Compound	Symmetry	System	lab value	Method	Remark	Electron affinity [eV]
Li₂BaSrSb₂ (112̄0) surface	P3̄m1	9.7 Å thick layer	-	r²SCAN	-	2.1
SiTe	C2	free-standing 2D crystal, 1 ML	-	MS1	-	3.4
KNaCdSnS4	I-4	(100) surface, 17.4 Å film	-	PBEsol+D3	-	4.1
NaLiZnTe₂ (112̄0) surface	P3m1	6.6 Å thick layer	-	optB88-vdW	-	3.5
Al2S2Se	C2/m	sheet, 1 layer	-	r²SCAN+D3(BJ)	doubtful	3.2
Ba₄PbAt₄ (110) surface	C2/m	9.6 Å thick layer	-	HSE	-	2.3
WMoSe₂Te₂	Cm	free-standing 2D crystal, 3 layers thick	-	HSE06+D3	doubtful	3.7
Mg₂MnCl₆	-	free-standing 2D crystal	-	vdW-DF	-	4.5
ordered Mg₀.₅Hg₀.₅Te (110) surface	I4̄2d	9.1 Å thick layer	-	HISS	-	3.6
CsIF₆ (112̄0) surface	R3̄	8.1 Å thick layer	-	HISS	-	2.7
Pb₃SnSe₄ (010) surface	C2/m	10.7 Å thick layer	-	HSE	-	4.2
CmCl₃ (0001) surface	P6₃/m	10.3 Å thick layer	-	HSE	-	2.6
AgCl (112̄0) surface	R3m	10.4 Å thick layer	AgCl (Fm-3m): electron affinity 3 eV	HSE12	-	4.4
HfO₂ (001) surface	C2/m	8.1 Å thick layer	HfO2 (phase not stated): electron affinity 2.5 eV	LDA	-	4.3
SnGe₂Se₂Te (110) surface	Cmc2₁	11.4 Å thick layer	-	GGA-PBEsol	-	3.7
BaSrZn₂Sn₂ (112̄0) surface	P3̄m1	9.2 Å thick layer	-	r²SCAN+SOC	doubtful: the cells may differ in a second way, such as a distortion that only some of them made, so their differences needn't come from the stated change	3.1
BaAgBiTe₃ (010) surface	P2₁/m	4.5 Å thick layer	-	HLE16	-	4.0
CaMgP₂Se₆	R3	free-standing 2D crystal, 2 layers thick	-	rVV10	-	4.3
ordered Hg₀.₅Zn₀.₅S (010) surface	Pmc2₁	13.8 Å thick layer	-	vdW-DF-C09	-	4.4
Pb₂Bi₂S₅	P3̄m1	free-standing 2D crystal, 2 layers thick	-	r²SCAN+rVV10	-	5.2
InAlPSb (010) surface	Cc	4.2 Å thick layer	-	GGA-PBEsol	-	3.7
ScI₃	-	Lu_Sc in a sheet, 1 out of 8	-	AM05	-	3.8
NaO₂Br (010) surface	P2₁/c	11.3 Å thick layer	-	WC	-	2.2
Bi₂Sb₂S₃Se₃	-	P_Sb (6-fold site) in a sheet, 1 out of 12	-	LDA	doubtful	4.7
Cd₂ZnTe₃ (010) surface	Cc	20.2 Å thick layer	-	GGA-PBEsol	-	4.0
Tl₂ZnF₄ (100) surface	I4/mmm	8.2 Å thick layer	-	r²SCAN	-	2.2
2H-BaNiO3	P63/mmc	(11-20) surface, 5.6 Å film	-	GGA-PBEsol	-	3.6
YFeF₆	-	free-standing 2D crystal	-	r²SCAN+rVV10	-	6.0
EuF₃ (010) surface	Pnma	10.5 Å thick layer	-	HSE	doubtful	5.7
Gd2S3-type Y2O3	Pnma	(001) surface, 19.2 Å film	Y2O3 (Ia-3): electron affinity 1.84 eV	HSEsol	-	1.2
KCoCl₃ (101̄0) surface	P6₃/mmc	5.9 Å thick layer	-	HSE	-	2.6
Ruddlesden-Popper Sr₂TiO₄ (100) surface	-	9.7 Å thick layer	-	LDA	-	2.5